DFT results

compound, symmetry, system, theory, result
CaMgAgGa, F-43m, -, LDA, density of states within about 0.2 eV of the Fermi energy 0.458 states/eV per atom; mean magnitude of the group velocity on the Fermi surface 7.481 10⁵ m/s
Ag2CuAsTe4, "I-4, No. 82", +1% biaxial strain in the (110) plane, r2SCAN, density of states within about 0.2 eV of the Fermi energy 0.235 states/eV per atom; energy relative to the unstrained structure 1.355 meV per atom; mean in-plane stress σ_∥ (positive = tensile) 0.701 GPa